Calculated properties

Q: What does r²SCAN give for HfNbCu2Sn4 in P4mm?
A: The states at Fermi level with spin-orbit coupling is 0.23 per eV per atom.

Q: What does r²SCAN give for Ir2ZnGe in P4/mmm, No. 123?
A: The states at Fermi level with spin-orbit coupling is 0.31 per eV per atom.

Q: What does r²SCAN give for TaMnGaC in P63mc?
A: The states at Fermi level with spin-orbit coupling is 0.21 per eV per atom.

Task: estimate the r²SCAN result for Hf2MnCo in P4/mmm, No. 123.
Answer: states at Fermi level with spin-orbit coupling 0.46 per eV per atom and cohesive energy with spin-orbit coupling 5.20 eV/atom

Task: estimate the r²SCAN result for Sc2Au2Ga in P4/mbm, No. 127.
Answer: states at Fermi level with spin-orbit coupling 0.56 per eV per atom

Q: What does r²SCAN give for NiHg4 in Im-3m, No. 229?
A: The states at Fermi level with spin-orbit coupling is 0.25 per eV per atom.

Q: What does r²SCAN give for Ca5Ag2Au in I4/mcm?
A: The states at Fermi level with spin-orbit coupling is 0.64 per eV per atom.

Task: estimate the r²SCAN result for La2IrCu3 in Fmmm.
Answer: states at Fermi level with spin-orbit coupling 0.56 per eV per atom and cohesive energy with spin-orbit coupling 4.64 eV/atom

Q: What does r²SCAN give for La4Pt2O in I4/mmm, No. 139?
A: The states at Fermi level with spin-orbit coupling is 0.73 per eV per atom and the cohesive energy with spin-orbit coupling is 5.64 eV/atom.

Q: What does r²SCAN give for VPtGa in P21/m, No. 11?
A: The states at Fermi level with spin-orbit coupling is 0.45 per eV per atom.

Task: estimate the r²SCAN result for BaPt in P63/mmc, No. 194.
Answer: states at Fermi level with spin-orbit coupling 0.26 per eV per atom

Q: What does r²SCAN give for Zr2CoPt in Pmc21, No. 26?
A: The states at Fermi level with spin-orbit coupling is 0.81 per eV per atom and the cohesive energy with spin-orbit coupling is 5.93 eV/atom.